With rev-vdW-DF2//r²SCAN+rVV10, we obtain for bis(cyclopentadienyl)ruthenium adsorbed on a full inhibitor layer of butylphosphonic acid (bound by BuPO3H2 + OH* → PC4H10O3* + H2O; 3.4 per nm²) on a-SiO2 (4.1 OH/nm²) (1.45 nm² cell) (remark: not checked against measurements; one patch of a glass that a learned potential made; the slab has a lower form) an E_ads of the molecule (negative = bound) of -0.73 eV.

With DFT (r2SCAN), we obtain for a Zn atom (bonded to 4 O; 3.76 Å from the defect) at interstitial H (charge -1; as H on metal; nearest metals Zn at 1.6 Å, Ga at 2.4 Å, Ga at 2.6 Å, Zn at 3.3 Å and Zn at 3.4 Å) in amorphous InGaZnO4 generated with a cooling rate of 270 K/ps (remark: not checked against measurements; a learned potential made the glass; usually not the lowest form at this charge; includes a lasting rearrangement of the glass; without the cell's charged background, about 0.2 eV higher per unit of positive charge; with the core hole its sign may differ) an initial-state Zn 1s binding energy relative to the average for zinc in the defect-free film of -0.22 eV and an initial-state contribution to the Zn 1s binding energy shift, referenced to the same atom with no defect present of -0.51 eV.